Computed values

Formula	Symmetry	System	Method	Remark	Mean bond-length relaxation (d_relaxed − d_ideal)/d_ideal from the ideal cut [%]	Maximum internuclear distance across the wire [Å]
Mo3Si	Pm-3n	free-standing 0.78 nm diameter [100] nanowire, 16 atoms per repeat, as Mo12Si4	r2SCAN	magnetic here, unlike the bulk, perhaps spuriously	-2.9	6.3
cubic niobium	Im-3m, No. 229	unsupported nanowire of diameter 0.46 nm with its axis along [100], made, 3 atoms per repeat	r2SCAN	magnetic here, unlike the bulk, perhaps spuriously	-7.3	2.4
ScAl	Pm-3m	free-standing 1.26 nm diameter [111] nanowire, 38 atoms per repeat, as Al19Sc19	r2SCAN	partly reconstructed from the ideal cut; magnetic here, unlike the bulk, perhaps spuriously	1.3	10.8